Computed values

HSE06 ΔSCF on r2SCAN geometries gives the nearest metal to an H on metal at an O vacancy holding two H (charge 0) in amorphous In-Ga-Zn oxide (In:Ga:Zn = 1:1:2) (remark: not checked against measurements; a learned potential made the glass; some sites include a lasting rearrangement of the glass) a shift in Zn 2p core-electron binding energy (ΔCEBE) from the Zn average of the film without defects, maximum of 7 zinc sites of 0.51 eV and a 1σ spread of the Zn 2p core-level binding-energy shift over 7 sites where that atom is Zn of 0.35 eV.